{"formula": "MnCoBaGe2", "sg": "Fdd2", "case": "(010)-oriented surface, 5.3 Å film", "xc": "SevenNet-0 (machine-learned potential)", "surface energy [J/m²]": 0.77}
{"formula": "MnP-type platinum silicide", "case": "(010)-oriented surface, 3.6 Å film", "xc": "DFT (LDA)", "remark": "doubtful: it includes the strain energy of another functional's geometry", "surface energy [J/m²]": 1.64}
{"formula": "Cd2PCl", "sg": "P3m1", "case": "(11-20)-oriented surface, 6.4 Å film", "xc": "PET-MAD-S 1.6+D3(BJ) (machine-learned potential)", "surface energy [J/m²]": 0.42}
{"formula": "HfZrC2", "sg": "P4/nmm", "case": "(100) surface, 9.8 Å film", "xc": "DFT-PBE", "remark": "doubtful: it includes the strain energy of another functional's geometry", "surface energy [J/m²]": 3.45}